Computed values

formula; space group; method; remark; result
TiNb5C5; C2/m, monoclinic; r²SCAN; -; maximum ρλ over the transport axes 21.3 ×10⁻¹⁶ Ω m²
Mg3Te2Se; Cc; r2SCAN+rVV10; -; "Vzz(Se) 1.50 ×10²¹ V/m²; asymmetry parameter of the electric field gradient at Se 0.28"
Ca3Pd4Sb4; Immm, orthorhombic; r²SCAN; -; "color coordinate L* 66; redness (a*) 6; colour coordinate b* -2; chroma in the CIE L*a*b* colour space 6"
NiPd3Cu4; P4/mmm; r²SCAN; -; "Bader volume averaged over Ni sites 11.2 Å3; Bader volume averaged over Pd sites 15.5 Å3; Bader volume averaged over Cu sites 10.9 Å3"
B2 ZrPd; Pm-3m; r²SCAN; elastically unstable; "C11 147 GPa; C12 150 GPa; C44 30.1 GPa"
BaAg6Al4; P-6m2, hexagonal; r²SCAN; -; "modulus of elasticity in shear 27.5 GPa; Young modulus 73.5 GPa; Poisson's ratio ν 0.34; ρ_calc 6.84 g/cm^3; B 75.4 GPa; universal elastic anisotropy (AU) 0.20"
Zr3Ni2IrZn3; P-62m, hexagonal; r²SCAN; -; "imaginary part of the interband dielectric function at 3 eV 16; imaginary part of the interband dielectric function at 5 eV 7.1"
ordered KSbTe0.5S1.5; P1, triclinic; HSE06; -; "computed smallest direct gap 1.83 eV; computed electronic band gap Eg with SOC included 1.61 eV; computed direct gap Eg,dir with spin-orbit coupling included 1.71 eV"